r2SCAN ΔSCF on r2SCAN+rVV10 geometries gives a surface Al atom (bonded to 3 O, and to O of the adsorbate; 0.5 Å above the adsorbate-free surface's top heavy atom) beside intact adsorbed CF3COOH on bare α-Al₂O₃ (0001) substrate (areal coverage of 0.73 per square nanometer) (remark: its lab check passed, but had no case like this; its calibration, in a metal, may not carry over; at best metastable, as a reacted form is lower; a bond of the surface opens) an Al 2p3/2 BE (vs. E_vac of the adsorbate-free surface, one-point calibration to experiment) of 78.69 eV.